{"compound": "BaBiO3", "space_group": "Pm-3m", "method": "hybrid DFT (HSE06)", "magnetic moment [μB per atom]": 0.00}
{"compound": "NaAl3Ti2O9", "space_group": "P-3", "method": "DFT (r2SCAN)", "magnetic moment [μB per atom]": 0.00}
{"compound": "osmium tungsten telluride Os2WTe3", "space_group": "P4/mmm", "method": "DFT (r2SCAN)", "magnetic moment [μB per atom]": 0.23}
{"compound": "rubidium platinum arsenide Rb2PtAs2", "space_group": "Cmcm", "method": "DFT (PBE)", "magnetic moment [μB per atom]": 0.00}
{"compound": "strontium europium ruthenium phosphide SrEuRu4P4", "space_group": "P4/mmm", "method": "DFT (r2SCAN)", "magnetic moment [μB per atom]": 0.68}
{"compound": "manganese iron sulfide MnFe2S4", "space_group": "Pc", "method": "DFT (r2SCAN)", "magnetic moment [μB per atom]": 0.00}
{"compound": "NbFeSi", "space_group": "Pnma", "method": "DFT (r2SCAN)", "magnetic moment [μB per atom]": 0.00}
{"compound": "LiNa2PS4", "space_group": "P-42m", "method": "hybrid DFT (HSE06)", "magnetic moment [μB per atom]": 0.00}
{"compound": "lithium calcium gold phosphide LiCaAu2P2", "space_group": "P-3m1", "method": "DFT (r2SCAN)", "magnetic moment [μB per atom]": 0.00}
{"compound": "cesium molybdenum chloride Cs2MoCl6", "space_group": "I4/mmm", "method": "r2SCAN+rVV10", "magnetic moment [μB per atom]": 0.00}
{"compound": "K2RuOsO6", "space_group": "Fm-3m", "method": "DFT (r2SCAN)", "magnetic moment [μB per atom]": 0.00}
{"compound": "LiCeCo", "space_group": "Pnma", "method": "DFT (r2SCAN)", "magnetic moment [μB per atom]": 0.00}
{"compound": "ZrTiRh4Sn2", "space_group": "P4/mmm", "method": "DFT (r2SCAN)", "magnetic moment [μB per atom]": 0.00}
{"compound": "tantalum cobalt telluride Ta8CoTe", "space_group": "Pmmn", "method": "r2SCAN+rVV10", "magnetic moment [μB per atom]": 0.00}
{"compound": "CsNaO8Tl2W2", "space_group": "P-3m1", "method": "hybrid DFT (HSE06)", "magnetic moment [μB per atom]": 0.00}
{"compound": "sodium manganese vanadium oxide NaMnVO4", "space_group": "P-3", "method": "r2SCAN+U", "magnetic moment [μB per atom]": 0.00}
{"compound": "scandium titanium tantalum carbide ScTi3TaC5", "space_group": "R3m", "method": "DFT (r2SCAN)", "magnetic moment [μB per atom]": 0.00}
{"compound": "cesium mercury antimonide Cs4HgSb2", "space_group": "R-3m", "method": "r2SCAN+rVV10", "magnetic moment [μB per atom]": 0.00}
{"compound": "Br2Pt6S5", "space_group": "I-4m2", "method": "HSE06+D3", "magnetic moment [μB per atom]": 0.00}
{"compound": "chromium zirconium fluoride CrZrF6", "space_group": "I4/mmm", "method": "DFT (r2SCAN)", "magnetic moment [μB per atom]": 0.00}
{"compound": "LiSnS2", "space_group": "Fd-3m", "method": "DFT (PBEsol)", "magnetic moment [μB per atom]": 0.00}
{"compound": "cesium aluminum titanium oxide CsAlTiO4", "space_group": "F-43m", "method": "DFT (r2SCAN)", "magnetic moment [μB per atom]": 0.00}
{"compound": "intermetallic Li2CuGa", "space_group": "P4/nmm", "method": "DFT (r2SCAN)", "magnetic moment [μB per atom]": 0.00}
{"compound": "iron gallium fluoride FeGaF6", "space_group": "Fm-3m", "method": "DFT (r2SCAN)", "magnetic moment [μB per atom]": 0.00}